Calculated properties

NiAs-type ScTe (space group P63/mmc) was studied in SCAN, where its density of states within about 0.2 eV of the Fermi level equals 0.759 states/eV per atom and its mean Fermi velocity equals 3.131 10⁵ m/s.
Within PBE, Bi3Ga2In (space group I-4m2, #119) ((001) biaxial strain, ε∥ = +3%, ε⊥ = 0) is found to have a density of states within about 0.2 eV of the Fermi level of 0.168 states/eV per atom and a mean in-plane stress, positive in tension of 1.931 GPa.
Within PBEsol, Ru3LaAs2 (space group P6/mmm, #191) ((0001) biaxial strain, ε∥ = +1.6%, ε⊥ = 0) is found to have a density of states within about 0.2 eV of the Fermi level of 0.684 states/eV per atom and a mean in-plane stress, positive in tension of 5.580 GPa.
Within r2SCAN, TlAu2Y (space group Fm-3m, #225) (at 1 GPa) is found to have a density of states within about 0.2 eV of the Fermi level of 0.417 states/eV per atom and a mean Fermi velocity of 8.982 10⁵ m/s.
rock-salt ScSb (space group Fm-3m) was studied in PBEsol, where its density of states within about 0.2 eV of the Fermi level equals 0.186 states/eV per atom and its mean Fermi velocity equals 6.530 10⁵ m/s.
Within LDA, NbMoHf2N4 (space group P-6m2, #187) is found to have a density of states within about 0.2 eV of the Fermi level of 0.424 states/eV per atom.
gamma-CuTi-type AgTi (at 3 GPa) was studied in r2SCAN (remark: doubtful), where its density of states within about 0.2 eV of the Fermi level equals 0.393 states/eV per atom and its mean Fermi velocity equals 4.329 10⁵ m/s.
Mo4TaTi (space group P2/m, #10) was studied in r2SCAN, where its density of states within about 0.2 eV of the Fermi level equals 0.779 states/eV per atom.